crystal & method & remark & reaction energy for separately adsorbed reactants and products [eV] \\
\hline
Mo(110) surface reaction step MoO$_{2}$Br$_{2}$(s) + SiH$_{3}$(s) → MoO$_{2}$Br(s) + SiH$_{3}$Br(s), with (s) denoting an adsorbed surface species & r2SCAN+rVV10//rev-vdW-DF2 & this method puts whole depositions too far uphill & 1.02 \\